Simulation summary

* PtAgCu₂ (I4/mmm, No. 139), Ni-on-Cu substitution (Ni_Cu), 1 in 16: HSE06 density of states within about 0.4 eV of the Fermi energy 0.239 states/eV per atom
* ScGe2BiSe5 (P3m1), Ag substituting for Ge (site 2 of 2), 1 in 8: LDA density of states within about 0.4 eV of the Fermi energy 0.167 states/eV per atom
* ordered Ge₁.₅Si₂.₅C₃ (P1, No. 1), N-on-C substitution (N_C) (site 6 of 6), 1 in 12: GFN1-xTB (tight binding) density of states within about 0.4 eV of the Fermi energy 0.055 states/eV per atom
* In₃NAsSb (Imm2, No. 44), S-on-N substitution (S_N), 1 in 5: LDA density of states within about 0.4 eV of the Fermi energy 0.176 states/eV per atom